Compound, Symmetry, Functional, Lattice parameter a [Å], Lattice parameter c [Å]
MgZn5O6, "P-3m1, #164", GGA-PBE, 3.055, 14.94